Compound; Symmetry; Method; Remark; Maximum zone-center phonon frequency (no LO-TO splitting) [cm⁻¹]
ScHOSe; P21/m; DFT-PBEsol; without LO-TO splitting; 3407
MgCd3S2Se2; R3m; DFT (r2SCAN); without LO-TO splitting; 321
CuAl3In2Se8 (copper aluminum indium selenide); P-4; DFT-PBEsol; without LO-TO splitting; 387
Pb4Hg2Se5Te; P-3m1; DFT-PBEsol; without LO-TO splitting; 148